| Compound | System | Functional | Remark | log10 of the reactive uptake coefficient at 300 °C, excluding site blocking by the layer |
|---|---|---|---|---|
| reaction Ru(dmpd)2* → Ru(CH3C(CH)CHC(CH2)CH3)(dmpd)* + H* on Ru(0001) precovered with 10.1 H per nm² | 1.59 nm² cell, dmpd: 2,4-dimethylpentadienyl | harmonic transition-state theory on rev-vdW-DF2 | this method missed its lab check on clean surfaces' barriers; the search may have missed a lower arrangement of the layer; any barrier to entering the layer is left out; may be too fast, as any rise to the separated fragments isn't counted | 0.0 |
| the reaction Rh(MeCp)(chd)* → Rh(chd)* + (MeCp)* on Rh(111) precovered with 1.3 (MeCp) per nm² | 1.57 nm² cell, chd: 1,3-cyclohexadiene | harmonic transition-state theory on rev-vdW-DF2 | this method missed its lab check on clean surfaces' barriers; any barrier to entering the layer is left out; the saddle is mainly another motion than the bond's breaking; may be too fast, as any rise to the separated fragments isn't counted | -1.3 |
| Si₂H₆(ads) → 2 SiH₃(ads) on Mo(110) with 8.9 preadsorbed Cl atoms per nm² | 1.12 nm² cell | harmonic transition-state theory on r²SCAN+rVV10//rev-vdW-DF2 | the same calculation in rev-vdW-DF2 missed its lab check on clean surfaces' barriers; the layer rearranges into a higher form than its reference, and a lower one may exist; any barrier to entering the layer is left out; only an estimate, as no saddle converged | -12.5 |